Computed values

WC gives an ultrathin sheet of Sb2SeTe2 (isotropic in-plane strain of +2%) (remark: doubtful) an E_vac − E_VBM of 5.00 eV.

SCAN gives an ultrathin sheet of CdCl6Ge an E_vac − E_VBM of 8.15 eV.

DFT-PBE gives an ultrathin sheet of ordered MoS1.5Se0.5 (remark: doubtful) an E_vac − E_VBM of 5.96 eV.

DFT (LDA) predicts that a sheet of Sb2S3 has an E_vac − E_VBM of 5.55 eV.

PBE+D3(BJ) gives an ultrathin sheet of ordered Bi2Se0.5Te2.5 (uniaxial strain of +3.6% in the sheet plane, transverse to the shortest primitive vector) an E_vac − E_VBM of 5.32 eV.

DFT-PBEsol gives an ultrathin sheet of ordered AlSe0.5S0.5 an E_vac − E_VBM of 5.97 eV.

DFT-PBEsol gives an ultrathin sheet of IK an E_vac − E_VBM of 5.82 eV.

DFT (LDA) predicts that a sheet of Bi2Te2Se has an E_vac − E_VBM of 5.56 eV.

DFT-r2SCAN gives a sheet of AsTeCl an E_vac − E_VBM of 6.08 eV.

RPBE gives an ultrathin sheet of ordered MoS1.5Te0.5 (remark: doubtful) an E_vac − E_VBM of 4.84 eV.

PBE0@PBE gives a sheet of AsSbSe2Te (remark: doubtful) an E_vac − E_VBM of 5.96 eV.

RPBE predicts that an ultrathin sheet of BiSbSe3 (remark: doubtful) has an E_vac − E_VBM of 5.75 eV.

DFT-PBE predicts that an ultrathin sheet of ordered GeSe0.25S1.75 (keeping the Sn4SeS7 lattice) (remark: doubtful) has an E_vac − E_VBM of 6.54 eV.

DFT-PBEsol gives a sheet of MoO3 an E_vac − E_VBM of 8.47 eV.

HSE03 gives a sheet of WSSe (remark: doubtful) an E_vac − E_VBM of 5.35 eV.

DFT-PBEsol predicts that an ultrathin sheet of Se2Sn has an E_vac − E_VBM of 5.98 eV.